{"compound": "monoclinic GaB3N4", "space_group": "Cm, No. 8", "method": "r2SCAN meta-GGA", "volume [Å³/atom]": 7}
{"compound": "tetragonal Sr4ZnTl", "space_group": "P4/mmm, No. 123", "method": "MACE-MPA-0 (machine-learned potential)", "volume [Å³/atom]": 39}